DFT results

[HISS] diamond cubic Si (Fd-3m), zinc-zinc pair (ZnSi–ZnSi), total magnetic moment 1 μB for q = -1 and 0 μB for q = -2: offset ΔQ of the potential energy curve minima for charge states -1 and -2 = 1.04 amu^½ Å, largest atom displacement on changing charge state, -1/-2 = 0.06 Å
[DD-r2SCAN] α-Al2O3 (R-3c), interstitial silver (Ag_i), total magnetic moment 0 μB for q = +1 and 1 μB for q = 0 (remark: the same atoms are lower as another defect; one charge is never the lowest (negative U)): offset ΔQ of the potential energy curve minima for charge states +1 and 0 = 4.28 amu^½ Å, largest atom displacement on changing charge state, +1/0 = 0.32 Å